Calculated properties

| formula | space group | system | theory | result |
|---|---|---|---|---|
| Ba3Ga4O9 | P-1 | - | the Bethe-Salpeter equation (on r²SCAN's bands) | binding energy of the lowest singlet exciton by the Bethe-Salpeter equation 0.517 eV; height of the lowest singlet exciton above the lowest triplet 58.1 meV; best-polarised oscillator strength of the first bright exciton 0.7 per nm³; total oscillator strength of the first bright exciton 0.243 per nm³; separation of the lowest singlet from the first that isn't dark 114 meV; height of the first bright exciton above the lowest singlet 114 meV |
| MnNi5 | Cmmm | - | DFT-r2SCAN | largest atomic moment 3.54 μB; magnetisation 1.24 T; size of the spin polarisation at Fermi level 49 %; lead of parallel spins over the best other order 54 meV per magnetic atom |
| CdInSbTe | Pmn21 | temperature: 300 | Boltzmann equation in r²SCAN+rVV10 | mean lattice thermal conductivity at 300 K by the Boltzmann equation in r2SCAN 4.78 W/(m K); lattice thermal conductivity in r2SCAN with dispersion forces at 300 K in the worst direction 4.19 W/(m K); ratio of the lattice thermal conductivity in r2SCAN with dispersion forces at 300 K in the best direction to that in the worst 1.27; mean width of the phonons, as a share of their frequency, in r2SCAN with dispersion forces at 300 K 2.0 %; share of the lattice thermal conductivity that is tunnelling between modes at 300 K by the Boltzmann equation in r2SCAN 1.68 % |
| ordered Mg0.5Hg0.25Zn0.25Se | I-42m | (102) surface plane | r²SCAN+rVV10 | surface energy 0.53 J/m2 |
| Ca2Ga2SiO6(OH)2 | I-42m | - | r²SCAN+rVV10 | density 3.57 g/cm³; energy above competing phases 8 meV/atom; cohesive energy 5.37 eV/atom |
| Ba3Nb2O7 | I4/mmm | - | DFT-HSE06 | magnetic moment 0.03 μB/atom |
| orthorhombic Fe3B | Pnma | (210) surface plane | DFT-r2SCAN | surface energy 2.86 J/m2 |
| Nb2Ru6B | Fm-3m | (111) surface plane | DFT-r2SCAN | work function 4.97 eV |